DFT results

Crystal; Symmetry; System; Method; Calculated band gap [eV]
SrLaCu2Sb2; P-3m1; (11-20) surface, 4.4 Å film; DFT (LDA); 0.00
ZrPbO4(100) slab; I41md, #109; 10.4-Å-thick slab; hybrid DFT (HSE06); 1.92
NaH3ZnO3(100) slab; P42bc, #106; 10.7-Å-thick slab; HSEsol; 4.30
PbCO2Cl; C2/m; (110) surface, 12.4 Å film; HSE12s; 4.63
La3ZnN; -; (11-20) film, about 11 Å thick (on the ordered crystal's own axes); hybrid DFT (HSE06); 0.00
BaAu2SnS4(010) slab; I222, #23; 3.8-Å-thick slab; DFT (r2SCAN); 2.26
Rb2PdSSe; Imm2; (100) surface, 7.4 Å film; hybrid DFT (HSE06); 1.08
In2Ge(110) slab; Fm-3m, #225; 11.9-Å-thick slab; DFT (PBEsol); 0.00
Pd3Se4(001) slab; C2/m, #12; 11.1-Å-thick slab; hybrid DFT (HSE06); 0.00
HNiOCl; P63mc; (11-20) surface, 8.3 Å film; hybrid DFT (HSE06); 4.07
In4Sn4BiSb3; P3m1, #156; -; hybrid DFT (HSE06); 0.00
Ta2WCu; P4/mmm, #123; -; DFT (PBEsol); 0.00